[rev-vdW-DF2] CH adsorbed on (110)-oriented, Al/Co-terminated CoAl after prior adsorption of 3.3 Al(CH3) per nm², 0.91 nm² cell: shortest adsorbate-to-substrate C–Co bond distance = 1.82 Å, shortest adsorbate-to-substrate C–Al bond distance = 2.36 Å, C–H bond distance in the adsorbate = 1.10 Å